Simulation summary

LaMoO4 (C2/c) by HSE → magnetic moment 0.17 μB/atom